Calculated properties

crystal & symmetry & functional & elastic stiffness C11 [GPa] & elastic stiffness C12 [GPa] & elastic stiffness C13 [GPa] & elastic stiffness C33 [GPa] & elastic stiffness C44 [GPa] & elastic stiffness C14 [GPa] \\
\hline
gadolinium aluminum silicide GdAl$_2$Si$_2$ & P-3m1 & DFT-r2SCAN & 137 & 51.9 & 55.3 & 134 & 56.0 & 17.2 \\